DFT results

We ran MEAM (force field) on Co₃Cu₂(10-11) surface (#166) (t_film = 8.5 Å) and found that its surface energy is 1.78 J/m2.

When the (110) surface of ZnSe (P42/mnm) (12.1 Å film) is calculated with PET-OMat-S+D3(BJ) (machine-learned potential) (remark: doubtful: the cell's symmetry or starting geometry may have kept it from a lower structure), the surface energy is 1.28 J/m2. In the lab, ZnSe (F-43m) shows a surface energy of 0.6 J/m² ((110) face, fracture energy, fracture experiments).

We ran PBEsol on SrMnSi (P4/nmm) and found that its volume is 23.1 Å³/atom.

When the (11-20) surface of Na4CdAs2 (R-3m) (5.1 Å film) is calculated with PBEsol, the electron affinity is 2.53 eV.

We ran vdW-DF-cx on FeIr₂(11-20) surface (#164) (t_film = 6.7 Å) and found that its work function is 4.40 eV.

We ran HSE06 on the (010) surface of CaBiS2Br (C2/m) (6.0 Å film) and found that its calculated band gap is 2.39 eV.

When Mgᵢ× in MgZn₇SSe₇ (#8) (relative to the pure elements, supercell of 32 atoms) is calculated with MACE-MPA-0+D3(BJ) (machine-learned potential), the defect formation energy is 1.12 eV.

We ran HISS on Sc₄FeTe(010) surface (#15) (t_film = 12.1 Å) (remark: doubtful: it includes the strain energy of another functional's geometry) and found that its surface energy is 0.69 J/m2.